| Formula | Symmetry | Case | Method | Remark | Valence band maximum below the vacuum level [eV] |
|---|---|---|---|---|---|
| MgZn4Te5 | R3m | (11-20) surface, 6.5 Å film | DFT-PBEsol | - | 5.29 |
| orthorhombic InS | Pnnm | (001) surface, 7.9 Å film | HSE06@PBE | - | 5.92 |
| Sr2MnO4 | I4/mmm | (001) surface, 12.5 Å film | DFT-r2SCAN | not the ground state | 3.82 |
| AlInN₄Sc₂ | R3̄m | (112̄0) face, slab thickness = 7.9 Å | DFT (LDA) | - | 4.03 |